Simulation summary

With r2SCAN-L, we obtain for a Si dopant on an Al site (SiAl) in hexagonal LaAlGe (space group P63/mmc) (sublattice concentration 1/12) a density of states within about 0.4 eV of the Fermi level of 0.453 states/eV per atom.